We ran LDA on rutile-structured TiO2 with 2 yttrium substituted for titanium and 1 missing oxygen atom per 8 formula units (pseudomorphic (101) film on MoO2, lowest-energy arrangement identified, space group P1, parent rutile axes, single-domain constant-strain response at 0 K) (remark: the same calculation in r2SCAN+rVV10 missed its lab check; undoped rutile TiO2 comes out much too soft) and found that its lowest principal static permittivity is 13.9, its middle principal static permittivity is 38.6 and its highest principal static permittivity is 42.8.
When gaseous Ta(OEt)5 (name: pentaethoxotantalum) is calculated with ωB97X-D3(BJ), the zero-point energy is 9.650 eV.
When the band of the O-H stretch of OH bonded to Si (3 modes per cell) on α-cristobalite SiO2(101) surface with 2.4 trimethylsiloxy and 2.4 OH groups per nm² (cell area 1.6 nm²) is calculated with r2SCAN+rVV10 (remark: such values missed their lab check in r2SCAN+rVV10; one of several forms of this termination), the harmonic wavenumber of the band's lowest mode is 3786 cm-1 and the harmonic wavenumber of the band's highest mode is 3800 cm-1.
When a complex of an interstitial H atom and a B monovacancy in h-boron nitride (at the measured lattice, charge -2, C1 symmetry, atom: the defect's H, with 1 N as neighbours) is calculated with r2SCAN (remark: the structure may be metastable in r2SCAN), the distance H···N (to the nearest acceptor that the N-H faces) is 1.66 Å, the distance N···N (to the nearest acceptor that the N-H faces) is 2.6 Å and the angle N-H···N (to the nearest acceptor that the N-H faces) is 144 degrees.